NiCu$_{3}$Ta$_{12}$ in #139 was studied in HSE06, where its density of states within about 0.4 eV of the Fermi level equals 0.693 states/eV per atom.

Al$_{3}$Cu$_{5}$Ag$_{4}$ in #156 was studied in HISS+SOC, where its density of states within about 0.4 eV of the Fermi level equals 0.208 states/eV per atom.

TaV3Co4Ge4 in Pm was studied in r²SCAN, where its density of states within about 0.4 eV of the Fermi level equals 0.711 states/eV per atom.

V$_{6}$ZrHfN$_{8}$ in #69 was studied in r²SCAN, where its density of states within about 0.4 eV of the Fermi level equals 0.766 states/eV per atom.

Within r²SCAN, Cu4AlInS6 in Cm (+1% uniaxial strain along [001]) is found to have a density of states within about 0.4 eV of the Fermi level of 0.524 states/eV per atom, an energy relative to the unstrained cell of 0.488 meV/atom and a uniaxial stress, positive in tension of 0.789 GPa.

BaCaCu₄O₆ in Pmm2 was studied in WC, where its density of states within about 0.4 eV of the Fermi level equals 0.302 states/eV per atom.

Within PBEsol, Ni$_{4}$Pt$_{2}$Fe$_{3}$Mn$_{3}$ in #10 is found to have a density of states within about 0.4 eV of the Fermi level of 0.911 states/eV per atom, a spin polarisation near the Fermi level of -20.98 % and a largest spin moment on one atom of 3.285 μB.

MnFeCo2Pb2 in Pmc21 (on the lattice of MnFeCo2Ge2) was studied in r²SCAN, where its density of states within about 0.4 eV of the Fermi level equals 0.534 states/eV per atom, its spin polarisation near the Fermi level equals -26.76 % and its largest spin moment on one atom equals 3.054 μB.

Ag$_{8}$SbP$_{2}$ in #12 was studied in r²SCAN, where its density of states within about 0.4 eV of the Fermi level equals 0.213 states/eV per atom.

Ni$_{6}$TiHf$_{4}$Mg in #44 ((001) biaxial strain, ε = +0.5%) was studied in PBEsol, where its density of states within about 0.4 eV of the Fermi level equals 0.792 states/eV per atom, its energy relative to the unstrained cell equals 0.409 meV/atom and its mean in-plane stress, positive in tension equals 0.980 GPa.

Sn$_{6}$Ru$_{5}$Co in #12 was studied in r²SCAN, where its density of states within about 0.4 eV of the Fermi level equals 0.634 states/eV per atom, its spin polarisation near the Fermi level equals -33.36 %, its shear modulus (Hill average) equals 59.58 GPa, its Young's modulus (Hill average) equals 157.2 GPa, its largest spin moment on one atom equals 1.912 μB and its Poisson's ratio (Hill average) equals 0.320.

Within HSE06, MnRh2Cd4 in P4/mmm is found to have a density of states within about 0.4 eV of the Fermi level of 0.341 states/eV per atom and a largest spin moment on one atom of 4.548 μB.

Sn$_{3}$Ge$_{7}$Pb$_{6}$ in #160 was studied in r²SCAN, where its density of states within about 0.4 eV of the Fermi level equals 0.168 states/eV per atom.

Within r²SCAN+D3(BJ), Sn$_{4}$VTe$_{10}$ in #164 (uniaxially strained by -2% along [11-20]) (remark: doubtful: it relaxed to a cell whose proportions differ from the given one's by over 8%) is found to have a density of states within about 0.4 eV of the Fermi level of 0.461 states/eV per atom, a spin polarisation near the Fermi level of 20.06 %, a largest spin moment on one atom of 1.977 μB, an energy relative to the unstrained cell of -0.928 meV/atom and a uniaxial stress, positive in tension of -0.710 GPa.

Within HISS, GaAlNp in #191 ((0001) biaxial strain, ε = +1.2%) (remark: doubtful: the cells may be in different spin or electronic states, so their differences needn't come from the stated change) is found to have a density of states within about 0.4 eV of the Fermi level of 0.426 states/eV per atom, a spin polarisation near the Fermi level of 6.41 % and a largest spin moment on one atom of 3.908 μB.

Ru$_{4}$ZrLu$_{3}$ in #12 was studied in BEEF-vdW, where its density of states within about 0.4 eV of the Fermi level equals 0.764 states/eV per atom.

FeMnYSi$_{2}$ in #5 was studied in PBEsol, where its density of states within about 0.4 eV of the Fermi level equals 0.762 states/eV per atom, its spin polarisation near the Fermi level equals -33.27 %, its largest spin moment on one atom equals 1.946 μB and its energy relative to the I-4m2 order equals 13.25 meV/atom.

Within HSE06, Ga$_{2}$Pd$_{9}$Ta in #139 (I4/mmm ordering, 56% unlike pairs) is found to have a density of states within about 0.4 eV of the Fermi level of 0.248 states/eV per atom.

Within r²SCAN, Ca4MgZn3Ge4 in Imm2 (on the lattice of Ba4MgZn3Ge4) is found to have a density of states within about 0.4 eV of the Fermi level of 0.256 states/eV per atom.

W$_{2}$SnS$_{8}$ in #164 was studied in rev-vdW-DF2, where its density of states within about 0.4 eV of the Fermi level equals 0.555 states/eV per atom.

Within PBEsol, Sn$_{4}$Si$_{3}$ in #160 (under biaxial strain of +2% in the (0001) plane, other dimensions fixed) is found to have a density of states within about 0.4 eV of the Fermi level of 0.116 states/eV per atom, an energy relative to the unstrained cell of 8.504 meV/atom and a mean in-plane stress, positive in tension of 2.340 GPa.

CrLaN$_{2}$ in #152 was studied in r²SCAN, where its density of states within about 0.4 eV of the Fermi level equals 0.615 states/eV per atom.

GeIn$_{4}$STe$_{6}$ in #164 ((0001) biaxial strain, ε = -1%) was studied in WC, where its density of states within about 0.4 eV of the Fermi level equals 0.342 states/eV per atom.

Within r²SCAN+rVV10, NbZr3Se6Te2 in P3m1 is found to have a density of states within about 0.4 eV of the Fermi level of 0.442 states/eV per atom.